At the r2SCAN on HSE06 geometries level, the ($\mathrm{V_{O}}$–$\mathrm{H_{i}}$) defect complex in hexagonal lanthanum sesquioxide (charge -3, spin 1, on the O site with 4 La at a mean 2.39 Å, about C3v symmetry, nucleus: La with 1 H at 2.29 Å and 6 O at 2.39 to 3.01 Å, with the most spin, mean of 3 alike) (remark: hardly checked against measurements for such a metal; not fully relaxed; the orbital term is left out, and may be large; the isotropic part lacks core polarization) shows an isotropic ¹³⁹La hyperfine coupling a of 79.0 MHz and an axial ¹³⁹La hyperfine coupling b (A∥ = a + 2b) of -4.88 MHz.